DFT results

Within PET-OMAD-S (machine-learned potential), tetragonal ZrTiC₂ in P4/mmm is found to have a formation energy of -0.8 eV/atom.